Calculated properties

Calculations on MoCoNi2 in I4/mmm with r²SCAN yield an E_form of 0.05 eV atom⁻¹.

Calculations on RbPbSnTe2Cl in Pmn21 with HSE yield an E_form of -0.92 eV atom⁻¹.